Computed values

1. SnPt2S6 [#12], F substitutional on S (FS), crystallographic site 4i, (x, y, z) = (0.33, 0, 0.9): r2SCAN+rVV10 with HSE06 band edges (0/1+) defect level above the top of the valence band 0.95 eV, (0/1+) defect level below the bottom of the conduction band 0.98 eV, (1−/0) defect level above the top of the valence band 1.75 eV, (1−/0) defect level below the bottom of the conduction band 0.18 eV
2. Ca2BaSi3O9 [#2], O-site vacancy (VO), crystallographic site 2i, (x, y, z) = (0.23, 0.6, 0.88): r2SCAN with HSE06 band edges (remark: further charges may be stable) ZPL energy for electron capture by the +2 charge state 3.92 eV, E_rel (e⁻ capture at q = +2) 3.12 eV, average phonon energy ⟨ħω⟩ for electron trapping at a defect of charge +2 22 meV, lower bound on the Huang–Rhys factor S for electron capture in charge state +2 144.4, classical NMP barrier (e⁻ capture, initial charge state +2) 0.05 eV
3. MoSe2 [#187]: HSE06 hybrid DFT calculated band gap of the monolayer 1.91 eV
4. Ba2MgMoO6 [Fm-3m], (110) surface, ending in 2 O over Ba2MgMoO2, from the bulk band edges: r2SCAN meta-GGA ionization potential (IP) 6.13 eV